Compound	Case	Functional	Remark	Result
interfacial diffusion of Sn at the Ru(0001)/TiN(111) coincidence interface with Ti-terminated TiN	16:13 surface unit cells, twist angle 13.9°, in-plane strain in TiN of 0.3% and 0.3%	DFT (r2SCAN)	this method missed its lab check; an idealized interface	substitutional tin energy relative to the most stable tin state there 0.00 eV; ΔE(Sn_Ru–V_Ru) vs. the lowest-energy Sn configuration there 1.35 eV
diffusive transport of tin along the Σ3[1-10](111) symmetric tilt GB in molybdenum (bcc)	-	DFT-PBEsol	the same calculation in r2SCAN missed its lab check	substitutional tin energy relative to the most stable tin state there 0.00 eV; ΔE(Sn_Mo–V_Mo) vs. the lowest-energy Sn configuration there 0.90 eV; interstitial or interstitialcy Sn defect energy, with the most stable Sn state there as zero 1.09 eV
Sn grain-boundary diffusion in the (10-12)[1-210] symmetric tilt GB of HCP Ru	-	DFT (r2SCAN)	this method missed its lab check	substitutional tin energy relative to the most stable tin state there 0.00 eV; ΔE(Sn_Ru–V_Ru) vs. the lowest-energy Sn configuration there 0.90 eV